Computed values

r2SCAN run on K2NaO(NO2) [#108] finished: electron mass (in the ab plane) = 40 m_e
r²SCAN+rVV10 run on Rb3La3HfS8 [R-3m] finished: electron mass (in the ab plane) = 0.55 m_e, electron mass (along c) = 1.8 m_e